Computed values

When ZrO2 (polar orthorhombic, No. 29) doped with Al and Ta on 6.25% and 6.25% of the cation sites respectively (polar-phase (001) in-plane lattice, ε∥ = 0%, this phase in its lowest-energy epitaxial orientation, single quasirandom Zr28Al2Ta2O64 supercell) is calculated with r2SCAN+rVV10, the mean net Bader charge of Al is 2.60 e, the mean net Bader charge of Zr is 2.69 e, the mean net Bader charge of Ta is 3.04 e and the mean net Bader charge of O is -1.35 e.
When rock salt AlN with Ga on 16.7% of the cation sites and Gd on 16.7% of the cation sites (stress-free, one quasi-random Al32Ga8Gd8N48 cell) is calculated with r2SCAN+rVV10, the mean net Bader charge of Al is 2.51 e, the mean net Bader charge of Gd is 1.91 e, the mean net Bader charge of Ga is 1.66 e and the mean net Bader charge of N is -2.27 e.